DFT results

## HCHO adsorbed on the Mo(110) surface with 2.3 preadsorbed Cp ligands per nm², periodic surface cell of 1.75 square nanometres
rev-vdW-DF2 results
net Bader charge of the adsorbate: -1.02 e
adsorption-induced work function shift Δφ: 0.09 eV
maximum harmonic vibrational wavenumber of the adsorbate: 2888 cm^-1

## CH$_3$CHOH* on Rh(111) at an acac precoverage of 1.9 nm⁻², 1.57 nm² cell, acac: acetylacetonate
rev-vdW-DF2 results
net Bader charge of the adsorbate: -0.05 e
adsorption-induced work function shift Δφ: -0.08 eV
maximum harmonic vibrational wavenumber of the adsorbate: 3005 cm^-1